Within r2SCAN meta-GGA, As1 La1 N1 Ru1 in #129 is found to have an electronic density of states near the Fermi level (within about 0.2 eV) of 0.362 states/eV per atom.